- α-tribasic sodium phosphate: r²SCAN ε_∞ 2.28, wavenumber of the softest optical phonon 38 cm^-1, highest phonon frequency at Γ with the non-analytical term correction 1111 cm^-1, Pekar factor 1/ε_∞ − 1/ε_0 0.292
- BiGa(PO4)2 (C2): r²SCAN formation energy from the elements -2.14 eV/atom
- monoclinic Cu6W5S10Br6 (Cm, No. 8): r2SCAN+rVV10 with independent particles and HSE06's gap ε_∞ (IPA) 7.15, polarization anisotropy of the absorption onset 0.06 eV, photovoltaic efficiency limit for an absorber thickness of 500 nm 7.6 %, abs. coeff. (589 nm) 0.00 per μm
- hexagonal CsCaSb (cesium calcium antimonide) (P63/mmc, No. 194): r2SCAN+rVV10 volume 44.9 A^3/atom
- Y2CI2 (P-3m1): HSE06+D3 volume 25.6 A^3/atom
- orthorhombic chromium selenide bromide (Pmmn, No. 59): HSE calculated band gap E_g 1.08 eV
- hexagonal LiRaF3 (lithium radium fluoride) (P63/mmc, No. 194): HSE calculated minimum direct band gap 9.36 eV, calculated band gap in the presence of spin-orbit coupling 9.16 eV
- CsTaTe3 (P63/mmc): r2SCAN+rVV10, from the Fermi surface ⟨ħω_p⟩ 1.06 eV
- monoclinic NaCaIBr2 (C2/m, No. 12): r2SCAN+rVV10 formation energy from the elements -1.95 eV/atom
- cubic Mo3Al2C (molybdenum aluminum carbide) (P4132, No. 213): r²SCAN crystallographic density D_x 7.30 g/cc, decomposition energy (negative if stable) 61 meV/atom, E_coh per atom 5.48 eV/atom, Fermi-level density of states 0.61 per eV per atom
- LaPtSn3 (I4mm): r²SCAN formation energy from the elements -0.70 eV/atom
- orthorhombic LiBaBi intermetallic (Pnma, No. 62): HSE06+D3 calculated band gap E_g 0.84 eV